Q: What does DFT-PBEsol give for tetragonal La3AuGa2 (P4/mmm, no. 123) (biaxially strained by -2.25% in the (001) plane)?
A: The lowest optical phonon at the zone centre (negative if imaginary) is 49.22 cm⁻¹.

Q: What does DFT-PBEsol give for rhombohedral Zr3Se2S (R32, no. 155)?
A: The shear modulus (Hill average) is 84.27 GPa, the Young's modulus (Hill average) is 210.0 GPa, the highest zone-centre vibration of the computed cell is 302.5 cm⁻¹, the energy of mixing from ZrS and ZrSe in the P-6m2 structure is 19.61 meV/atom, the Poisson's ratio (Hill average) is 0.246 and the longitudinal speed of sound in a polycrystal is 6.037 km/s.

Q: What does PET-OMAD-S (machine-learned potential) give for cubic MgCu2Cd (Fm-3m, no. 225)?
A: The shear modulus (Hill average) is 29.13 GPa, the Young's modulus (Hill average) is 78.63 GPa, the elastic constant C11 is 95.79 GPa, the elastic constant C12 is 82.78 GPa, the elastic constant C44 is 69.02 GPa and the Poisson's ratio (Hill average) is 0.350.

Task: estimate the DFT-r2SCAN result for orthorhombic In2S2Se (Imm2, no. 44).
Answer: mean electron mass 0.19 m_e

Q: What does DFT-r2SCAN give for orthorhombic MgRuGa (Pmmm, no. 47)?
A: The volume is 18.1 Å³/atom.

Q: What does DFT-r2SCAN give for tetragonal Nb8Cr (I4/mmm, no. 139) (remark: without LO-TO splitting)?
A: The top optical phonon is 211 cm-1.

Task: estimate the DFT-HSE06 result for orthorhombic V3Ru (Immm, no. 71).
Answer: density of states within about 0.2 eV of the Fermi level 0.467 states/eV per atom and mean Fermi velocity 5.261 10⁵ m/s

Q: What does DFT-r2SCAN give for cubic YLaInSn (F-43m, no. 216)?
A: The density is 6.629 g/cm³, the mean distance to the nearest neighbour is 3.348 Å, the lattice constant a is 7.732 Å and the mean distance from the Y site to its 8 nearest neighbours is 3.348 Å.

Task: estimate the rSCAN result for MoIr7 (Fm-3m).
Answer: volume 14.4 Å³/atom

Q: What does PET-MAD-S 1.6 (machine-learned potential) give for TiV3 (P4/nmm)?
A: The energy of formation is 0.03 eV/atom.

Task: estimate the DFT-r2SCAN result for orthorhombic Mg4CdSSe4 (Imm2, no. 44).
Answer: hole mass (harmonic mean over directions) 0.551 m_e, shear modulus (Hill average) 17.89 GPa, Young's modulus (Hill average) 48.18 GPa, Poisson's ratio (Hill average) 0.347 and longitudinal speed of sound in a polycrystal 4.625 km/s

Task: estimate the DFT-PBEsol result for MgNi2B2 (I4/mmm).
Answer: volume 9.7 Å³/atom

Q: What does DFT-r2SCAN give for stannite Cu2CdSnS4?
A: The lattice constant a is 5.582 Å, the lattice constant c is 10.88 Å, the density is 4.765 g/cm³, the mean distance to the nearest neighbour is 2.356 Å, the shortest distance from Cu to its first shell of neighbours is 2.311 Å and the longest distance from Cu to its first shell of neighbours is 2.311 Å.
In the lab, Cu2CdSnS4 (I-42m) shows a = 5.586, c = 10.834 Å (stannite, 300 K) and a density of 4.75 g/cm³ (tetragonal, experimental).

Q: What does DFT-PBEsol give for rhombohedral Mg3Hf2 (R-3m, no. 166)?
A: The density of states within about 0.2 eV of the Fermi level is 0.594 states/eV per atom.

Q: What does DFT-HSE06 give for trigonal IrCu3Ag2 (P-3m1, no. 164)?
A: The volume is 14.3 Å³/atom.

Q: What does DFT-PBEsol give for hexagonal SrHfAu2Ga2 (P-6m2, no. 187) (remark: without LO-TO splitting)?
A: The top optical phonon is 208 cm-1.

Q: What does DFT-PBEsol give for rhombohedral PbSc2GeO6 (R3, no. 146)?
A: The volume is 12.2 Å³/atom.

Q: What does rev-vdW-DF2 give for Ag2LiGaF6 (Fm-3m)?
A: The volume is 12.0 Å³/atom.

Task: estimate the DFT-r2SCAN result for hexagonal Ta4Rh3 (P6/mmm, no. 191).
Answer: density of states within about 0.2 eV of the Fermi level 0.689 states/eV per atom

Q: What does N12 give for Bi2VSbO8 (I-4)?
A: The mean electronic relative permittivity is 6.250, the long-wavelength refractive index (mean over directions) is 2.500 and the birefringence (extraordinary less ordinary index) is -0.107.

Q: What does DFT-PBEsol give for cubic RhCuAl2 (Fm-3m, no. 225)?
A: The lowest optical phonon at the zone centre (negative if imaginary) is 134.8 cm⁻¹, the electron-phonon coupling constant λ is 0.535 and the electrons' mean free path at 300 K is 9.146 nm.

Task: estimate the DFT-r2SCAN result for rhombohedral NaAlTe2 (R-3m, no. 166).
Answer: mean electron mass 0.30 m_e

Q: What does DFT-PBEsol give for CaAcGaO4 (I4mm)?
A: The lowest optical phonon at the zone centre (negative if imaginary) is 76.92 cm⁻¹, the mean electronic relative permittivity is 4.449, the long-wavelength refractive index (mean over directions) is 2.109 and the birefringence (extraordinary less ordinary index) is 0.014.

Task: estimate the vdW-DF-cx result for tetragonal Ba4SbTe2I (I4/mmm, no. 139).
Answer: energy of formation -1.81 eV/atom